Computed values

Compound & Space group & Functional & Volume per atom [Å³ per atom] \\
\hline
ordered K$_{0.5}$Na$_{0.5}$Cl & P4/mmm, No. 123 & DFT (PBE) & 28.3 \\